1. BiSbGeO5 in Cm, +2.4% uniaxial strain along [001], other dimensions held: DFT (PBEsol) (remark: without LO-TO splitting) highest zone-center phonon frequency 839 cm⁻¹
2. LuCoIrGe2 in I-4m2: hybrid DFT (HSE06) (remark: without LO-TO splitting) highest zone-center phonon frequency 306 cm⁻¹
3. InAl2GaBAs5 in Cm: MACE-MPA-0 (machine-learned potential) (remark: without LO-TO splitting) highest zone-center phonon frequency 437 cm⁻¹
4. CaRuPtSi2 in I-4m2: MACE-MPA-0 (machine-learned potential) (remark: without LO-TO splitting) highest zone-center phonon frequency 366 cm⁻¹
5. VZn3 in P63/mmc: DFT (PBEsol) (remark: without LO-TO splitting) highest zone-center phonon frequency 288 cm⁻¹
6. Au2CuSbS4 in I-42m: hybrid DFT (HSE06) (remark: without LO-TO splitting) highest zone-center phonon frequency 330 cm⁻¹
7. Ta3In in P4/mmm: HSE12s (remark: without LO-TO splitting) highest zone-center phonon frequency 189 cm⁻¹
8. GaPSSe3 in P1, +1% biaxial strain in the (001) plane: DFT (PBEsol) (remark: without LO-TO splitting) highest zone-center phonon frequency 501 cm⁻¹
9. K2AcSbTe4 in P2/m: PET-OMat-S (machine-learned potential) (remark: without LO-TO splitting) highest zone-center phonon frequency 135 cm⁻¹
10. ordered Mg0.4Zn0.6O in I-4m2: PET-OMAD-S+D3(BJ) (machine-learned potential) (remark: without LO-TO splitting) highest zone-center phonon frequency 620 cm⁻¹
11. Pd2Tl3 in P-3m1, -1.6% biaxial strain in the (10-10) plane: DFT (PBEsol) (remark: without LO-TO splitting) highest zone-center phonon frequency 167 cm⁻¹
12. As4SiS8 in F-43m: r2SCAN+D4 (remark: without LO-TO splitting) highest zone-center phonon frequency 477 cm⁻¹